Computed values

[r2SCAN] BaRh in Cmcm: density = 6.55 g/cm³, energy above competing phases = 6 meV/atom, cohesive energy = 3.96 eV/atom, states at Fermi level = 0.62 per eV per atom
[r2SCAN+rVV10] CdGeNa₂S₄ in I4̄: density = 3.08 g/cm³, energy above competing phases = 20 meV/atom, cohesive energy = 3.42 eV/atom
[r2SCAN+rVV10] AlMg₂O₆Ta in R3: density = 5.78 g/cm³, cohesive energy = 6.45 eV/atom
[r2SCAN] H₂LiNi in R3̄m: density = 3.78 g/cm³, cohesive energy = 2.84 eV/atom, states at Fermi level = 0.239 per eV per atom
[r2SCAN+rVV10] ordered CsSnBr₀.₅Cl₂.₅ in Pc: density = 3.71 g/cm³, energy above competing phases = 2 meV/atom, cohesive energy = 3.31 eV/atom
[r2SCAN] AuBiCa in P6₃mc: density = 9.43 g/cm³, energy above competing phases = 47 meV/atom, cohesive energy = 3.36 eV/atom, states at Fermi level = 0.05 per eV per atom
[r2SCAN+rVV10] FK₃Se in Pnma: density = 2.75 g/cm³, cohesive energy = 3.25 eV/atom
[r2SCAN] Br₃ClRbTl₃ in Pm3̄m: density = 5.42 g/cm³, energy above competing phases = 21 meV/atom, cohesive energy = 2.80 eV/atom
[r2SCAN] AsTe₂Tl in P2/c: density = 6.94 g/cm³, energy above competing phases = 23 meV/atom, cohesive energy = 2.50 eV/atom
[r2SCAN] IK₅Sb₂ in I4/mcm: density = 2.80 g/cm³, energy above competing phases = 33 meV/atom, cohesive energy = 2.15 eV/atom
[r2SCAN] MgPtSi in Pnma: density = 7.82 g/cm³, cohesive energy = 4.69 eV/atom, states at Fermi level = 0.334 per eV per atom
[r2SCAN+rVV10] manganese phosphorus trisulfide in C2/m: density = 2.96 g/cm³, energy above competing phases = -89 meV/atom, cohesive energy = 3.92 eV/atom
[r2SCAN] B₂H₆Sr in R3̄: density = 2.31 g/cm³, energy above competing phases = 40 meV/atom, cohesive energy = 3.54 eV/atom
[r2SCAN] CdF₆GaLi in P312: density = 4.75 g/cm³, energy above competing phases = -15 meV/atom, cohesive energy = 4.05 eV/atom
[r2SCAN+rVV10] CaHfS₄Tl₂ in C2/c: density = 6.42 g/cm³, energy above competing phases = 1 meV/atom, cohesive energy = 4.74 eV/atom
[r2SCAN+rVV10] Po(SeO3)2 in P-3: density = 5.44 g/cm³, cohesive energy = 3.66 eV/atom
[vdW-DF3-opt2] Ge₃PbSe₄ in P6̄m2: density = 6.40 g/cm³, states at Fermi level = 0.043 per eV per atom
[r2SCAN] CuGaGe₂P₄ in I4̄2m: density = 4.32 g/cm³, energy above competing phases = 3 meV/atom, cohesive energy = 3.74 eV/atom
[r2SCAN] P₂Pd₂Tb in I4/mmm: density = 8.75 g/cm³, energy above competing phases = 22 meV/atom, states at Fermi level = 0.23 per eV per atom
[r2SCAN] L12 Ir₃Nb: density = 18.75 g/cm³, energy above competing phases = 9 meV/atom, cohesive energy = 7.63 eV/atom, states at Fermi level = 0.31 per eV per atom; vs observed: density = 18.8 g/cm³ (L12)
[r2SCAN+rVV10] As₂Mg₄Se in R3̄m: density = 3.69 g/cm³, energy above competing phases = 51 meV/atom, cohesive energy = 3.23 eV/atom
[r2SCAN] Al₂BLaOs₂ in P4/mmm: density = 9.58 g/cm³, energy above competing phases = -33 meV/atom, cohesive energy = 6.18 eV/atom, states at Fermi level = 0.31 per eV per atom
[r2SCAN] PrPdSb in F-43m: density = 7.93 g/cm³, energy above competing phases = -85 meV/atom
[r2SCAN+rVV10] BiRbSr in P4/nmm: density = 4.51 g/cm³, energy above competing phases = 25 meV/atom, cohesive energy = 2.63 eV/atom
[r2SCAN] ThPtGe in P63/mmc: density = 12.66 g/cm³, cohesive energy = 6.36 eV/atom, states at Fermi level = 0.402 per eV per atom
[r2SCAN+rVV10] Na2GeSeCl2 in Pmn21: density = 3.28 g/cm³, cohesive energy = 3.41 eV/atom
[r2SCAN] CoMoNb in Fmmm: density = 9.41 g/cm³, energy above competing phases = 116 meV/atom, cohesive energy = 5.58 eV/atom, states at Fermi level = 0.98 per eV per atom
[r2SCAN+rVV10] Ba₂GeS in Pnma: density = 4.86 g/cm³, cohesive energy = 4.43 eV/atom, states at Fermi level = 0.081 per eV per atom
[PBE] NbNi₂Si₂ in I4/mmm: density = 6.78 g/cm³, energy above competing phases = 56 meV/atom, cohesive energy = 5.71 eV/atom, states at Fermi level = 0.57 per eV per atom
[r2SCAN] AcAlSi in I41md: density = 6.21 g/cm³, energy above competing phases = -35 meV/atom, cohesive energy = 4.57 eV/atom, states at Fermi level = 0.20 per eV per atom
[r2SCAN] willemite-II silicon nitride in I4̄3d: density = 3.48 g/cm³, energy above competing phases = 100 meV/atom, cohesive energy = 5.92 eV/atom; vs observed: Si3N4 (amorphous): density = 3.1 g/cm³; Si3N4 (hexagonal): cohesive energy = 5.93 eV per atom (atomization energy from thermochemical data at 298 K)
[r2SCAN+D4] HCl in Cmc21: density = 1.61 g/cm³, energy above competing phases = -528 meV/atom; vs observed: density = 1.56 g/cm³ (solid, corrected to 0 K)